Calculated properties

orthorhombic RuTi3 (space group Immm)
functional: optB86b-vdW
near-Fermi-level density of states (DOS, window half-width ≈ 0.2 eV): 1.125 states/eV per atom
average electron speed at the Fermi level: 2.693 10⁵ m/s

cubic Rh6Sc2B (space group Fm-3m)
functional: hybrid DFT (HSE06)
Voigt-Reuss-Hill Poisson ratio ν_VRH: 0.293
aggregate compressional wave velocity V_P: 6.135 km/s
polycrystalline shear wave velocity: 3.322 km/s
Debye temperature from elastic constants: 459.2 K

trigonal GaIn2Na3O6 (space group P-31m)
functional: MACE-MPA-0 (machine-learned potential)
mean atomic volume: 12.5 Å3/atom

monoclinic Al5Ti (space group C2/m)
functional: DFT (r2SCAN)
volumetric mass density: 3.165 g cm⁻³
average nearest-neighbour interatomic distance: 2.784 Å
lattice parameter a: 5.011 Å
lattice parameter b: 8.478 Å
lattice constant c: 4.843 Å
cell angle beta (conventional cell): 111.2 deg

tetragonal Bi3S3O2 (space group I4/mmm), (001) in-plane biaxial strain of +2.4%, no out-of-plane cell relaxation
functional: rVV10
remark: without LO-TO splitting
highest phonon wavenumber at q = 0 (without LO–TO splitting): 473 cm^-1

rhombohedral ordered Cd0.25Hg0.75Te (space group R3m)
functional: optB88-vdW
mean atomic volume: 37.4 Å3/atom

trigonal GaTl2LiF6 (space group P-3m1)
functional: DFT (PBEsol)
single-crystal elastic constant C11: 45.70 GPa
single-crystal elastic constant C12: 24.34 GPa
single-crystal elastic constant C13: 7.14 GPa
single-crystal elastic constant C33: 73.91 GPa
single-crystal elastic constant C44: -0.88 GPa

Au2CdSiTe4 (space group I-42m)
functional: PET-OMAD-S (machine-learned potential)
remark: without LO-TO splitting
highest phonon wavenumber at q = 0 (without LO–TO splitting): 327 cm^-1

orthorhombic Ti3As4 (space group Pnma)
functional: DFT (PBEsol)
near-Fermi-level density of states (DOS, window half-width ≈ 0.4 eV): 0.548 states/eV per atom

monoclinic MgB2SeS3 (space group Cm), +1.5% (100) biaxial strain
functional: DFT (PBEsol)
minimum optical phonon frequency ω_min at the Γ point (imaginary modes negative): 66.52 cm^-1

orthorhombic ordered Mg0.75Cd0.25O (space group Pmm2), constrained to the Mg3ZnO4 lattice
functional: sX-LDA
calculated band gap: 2.55 eV

Ti2MnVPt4 (space group Cmmm)
functional: DFT (r2SCAN)
volumetric mass density: 13.62 g cm⁻³
average nearest-neighbour interatomic distance: 2.747 Å
lattice parameter a: 5.621 Å
lattice parameter b: 7.618 Å
lattice constant c: 5.592 Å
⟨d⟩ from the Ti site to its 12 NNs: 2.767 Å

cubic GaIrTiMg (space group F-43m)
functional: SCAN
calculated E_g^dir: 1.303 eV

orthorhombic SnCaSr (space group Pnma)
functional: WC
remark: doubtful: it includes the strain energy of another functional's geometry
formation energy from the elements: -0.72 eV atom⁻¹

cubic AlNaRbCsH6 (space group F-43m), +0.5% (001) biaxial strain
functional: SCAN
mean atomic volume: 14.9 Å3/atom

orthorhombic ScLuTe2BrCl (space group Pmm2), -1.5% (001) biaxial strain
functional: rVV10
E(ε) − E(0): 4.340 meV/atom
direction-averaged in-plane stress σ_ip (positive for tension): -1.513 GPa

Sr2PbO4 (space group I4/mmm), on the lattice of Sr2GeO4
functional: DFT (r2SCAN)
minimum optical phonon frequency ω_min at the Γ point (imaginary modes negative): -68.11 cm^-1
direction-averaged optical dielectric constant: 3.969
n_avg (long-wavelength limit, mean over directions): 1.992
signed birefringence (n_ε − n_ω): 0.034

tetragonal ordered Sc0.5In0.5N (space group P-4m2)
functional: PBEsol on HSE06 bands + spin-orbit coupling
basal-plane hole mobility at 300 K: 41.51 cm²/(V s)
mobility of holes in the c direction at 300 K: 51.55 cm²/(V s)
μ_h along the stress axis at 300 K: 51.55 cm²/(V s)
mean hole mobility transverse to the applied stress at 300 K: 41.51 cm²/(V s)

tetragonal ordered Ga0.4Al0.6N (space group I4/mmm)
functional: DFT (PBEsol)
remark: without LO-TO splitting
highest phonon wavenumber at q = 0 (without LO–TO splitting): 763 cm^-1

CrSi2 (space group Fddd), +3% biaxial strain in the (001) plane
functional: rev-vdW-DF2
minimum optical phonon frequency ω_min at the Γ point (imaginary modes negative): 161.4 cm^-1

K2CaMgP2 (space group P-4m2)
functional: HSEsol
calculated E_g^dir: 2.325 eV

orthorhombic In3NP2 (space group Imm2)
functional: HSEsol
calculated E_g^dir: 0.170 eV

tetragonal CdK2SiSe4 (space group I-42m)
functional: hybrid DFT (HSE06)
calculated E_g^dir: 2.388 eV
hole effective mass (harmonic mean over directions): 1.239 m0

cubic perovskite cesium magnesium chloride (space group Pm-3m), 2 GPa
functional: HSE06+BSE
n_BSE(589 nm): 1.870